Simulation summary

We ran DFT (r2SCAN) on a (001) slab of orthorhombic V3B3C (Cmcm, orthorhombic) (thickness t = 7.4 Å) and found that its E_surf is 3.60 J/m^2.
When Ta_Zr (site 1 of 2) in rhombohedral ZrCo3B2 (R-3m, rhombohedral) (1 out of 6) is calculated with DFT (r2SCAN), the ΔE_sub is 0.51 eV.